Sc₄NiRh₂Pt in R3̄m, rhombohedral by r²SCAN => principal component of the electric field gradient at the platinum site -1.41 ×10²¹ V/m², asymmetry parameter η of the Pt EFG tensor 0.00
NbNiRuIr in Pmmm, orthorhombic by r²SCAN => principal component of the electric field gradient at the iridium site 11.9 ×10²¹ V/m², asymmetry parameter η of the Ir EFG tensor 0.23, magnitude of the Ir quadrupole coupling constant 235 MHz, Ir NQR frequency ν_NQR (highest line) 119 MHz
BaCa3Pt in Pm-3m by r²SCAN => principal component of the electric field gradient at the calcium site -5.34 ×10²¹ V/m², magnitude of the Ca quadrupole coupling constant 5.27 MHz, Ca NQR frequency ν_NQR (highest line) 1.13 MHz
HgFeCl₂ in C2/m, monoclinic by r²SCAN+U+rVV10 => principal component of the electric field gradient at the mercury site 7.66 ×10²¹ V/m², asymmetry parameter η of the Hg EFG tensor 0.17, magnitude of the Hg quadrupole coupling constant 71.7 MHz, Hg NQR frequency ν_NQR (highest line) 36.0 MHz
K₂Pr₂IrO₇ in R3̄c, rhombohedral by r²SCAN => principal component of the electric field gradient at the iridium site 5.42 ×10²¹ V/m², asymmetry parameter η of the Ir EFG tensor 0.03
Sc₃Pt₂Ga₃ in P6̄2m, hexagonal by r²SCAN => principal component of the electric field gradient at the platinum site 26.6 ×10²¹ V/m², asymmetry parameter η of the Pt EFG tensor 0.00
Mg3Ir2Ga7 in C2/c by r²SCAN => principal component of the electric field gradient at the iridium site -4.75 ×10²¹ V/m², asymmetry parameter η of the Ir EFG tensor 0.64, magnitude of the Ir quadrupole coupling constant 93.8 MHz, Ir NQR frequency ν_NQR (highest line) 50.0 MHz
Au4Zn3Ga in I4/mmm by r²SCAN => principal component of the electric field gradient at the gold site 2.84 ×10²¹ V/m², asymmetry parameter η of the Au EFG tensor 0.54, magnitude of the Au quadrupole coupling constant 37.5 MHz, Au NQR frequency ν_NQR (highest line) 19.7 MHz
CuAuTe₄ in P2/c, monoclinic by r²SCAN+rVV10 => principal component of the electric field gradient at the gold site 21.1 ×10²¹ V/m², asymmetry parameter η of the Au EFG tensor 0.28
BaCa₃Zn₂ in C2/m, monoclinic by r²SCAN => principal component of the electric field gradient at the barium site -5.90 ×10²¹ V/m², asymmetry parameter η of the Ba EFG tensor 0.51, magnitude of the Ba quadrupole coupling constant 33.6 MHz, Ba NQR frequency ν_NQR (highest line) 17.5 MHz
Yb₂MgOsO₆ in R3̄, rhombohedral by r²SCAN => principal component of the electric field gradient at the osmium site -6.77 ×10²¹ V/m², asymmetry parameter η of the Os EFG tensor 0.03
BaIrO₃ (barium iridium trioxide) in P6₃/mmc, hexagonal by r²SCAN => principal component of the electric field gradient at the iridium site 25.8 ×10²¹ V/m², asymmetry parameter η of the Ir EFG tensor 0.00
KCeHgCl₆ in P3̄1c, trigonal by r²SCAN+rVV10 => principal component of the electric field gradient at the mercury site -1.03 ×10²¹ V/m², asymmetry parameter η of the Hg EFG tensor 0.00
CuHg₂F₈ in C2/m, monoclinic by r²SCAN => principal component of the electric field gradient at the copper site 2.14 ×10²¹ V/m², asymmetry parameter η of the Cu EFG tensor 0.40, magnitude of the Cu quadrupole coupling constant 11.4 MHz, principal component of the electric field gradient at the mercury site 7.91 ×10²¹ V/m², asymmetry parameter η of the Hg EFG tensor 0.79
K₃Ce₃InSe₈ in R3̄m, rhombohedral by r²SCAN+rVV10 => principal component of the electric field gradient at the potassium site -1.38 ×10²¹ V/m², asymmetry parameter η of the K EFG tensor 0.36, magnitude of the K quadrupole coupling constant 2.01 MHz, K NQR frequency ν_NQR (highest line) 1.03 MHz, principal component of the electric field gradient at the indium site -0.33 ×10²¹ V/m², asymmetry parameter η of the In EFG tensor 0.00
BaMg2Au2Sn2 in R-3m by r²SCAN => principal component of the electric field gradient at the gold site 18.0 ×10²¹ V/m², asymmetry parameter η of the Au EFG tensor 0.00, magnitude of the Au quadrupole coupling constant 238 MHz, Au NQR frequency ν_NQR (highest line) 119 MHz
Cu₁₄AuGa in Amm2, orthorhombic by r²SCAN => principal component of the electric field gradient at the gold site -8.21 ×10²¹ V/m², asymmetry parameter η of the Au EFG tensor 0.67, magnitude of the Au quadrupole coupling constant 109 MHz, Au NQR frequency ν_NQR (highest line) 58.3 MHz
PdAuAl in P6̄2m, hexagonal by r²SCAN => principal component of the electric field gradient at the gold site -8.24 ×10²¹ V/m², asymmetry parameter η of the Au EFG tensor 0.92
La3Pd7Au2 in R-3m by r²SCAN => principal component of the electric field gradient at the gold site -28.0 ×10²¹ V/m², asymmetry parameter η of the Au EFG tensor 0.00, magnitude of the Au quadrupole coupling constant 370 MHz, Au NQR frequency ν_NQR (highest line) 185 MHz
Pu₂RuPt₃Si₄ in P4̄m2, tetragonal by r²SCAN => principal component of the electric field gradient at the ruthenium site -4.27 ×10²¹ V/m², asymmetry parameter η of the Ru EFG tensor 0.13, magnitude of the Ru quadrupole coupling constant 47.5 MHz
Ni₂Cu₆Au in R3̄m, rhombohedral by r²SCAN => principal component of the electric field gradient at the gold site -7.66 ×10²¹ V/m², asymmetry parameter η of the Au EFG tensor 0.00, magnitude of the Au quadrupole coupling constant 101 MHz, Au NQR frequency ν_NQR (highest line) 50.7 MHz
Sc5Mg2RuIr2 in P4/mbm by r²SCAN => principal component of the electric field gradient at the iridium site 7.35 ×10²¹ V/m², asymmetry parameter η of the Ir EFG tensor 0.79, magnitude of the Ir quadrupole coupling constant 145 MHz, Ir NQR frequency ν_NQR (highest line) 79.7 MHz
YAgAu in P4/nmm, tetragonal by r²SCAN => principal component of the electric field gradient at the silver site -0.75 ×10²¹ V/m², principal component of the electric field gradient at the gold site -15.2 ×10²¹ V/m², asymmetry parameter η of the Au EFG tensor 0.00
Pt₂Au in I4/mmm, tetragonal by r²SCAN => principal component of the electric field gradient at the platinum site -2.10 ×10²¹ V/m², asymmetry parameter η of the Pt EFG tensor 0.00, principal component of the electric field gradient at the gold site -1.73 ×10²¹ V/m², asymmetry parameter η of the Au EFG tensor 0.00, magnitude of the Au quadrupole coupling constant 22.9 MHz, Au NQR frequency ν_NQR (highest line) 11.4 MHz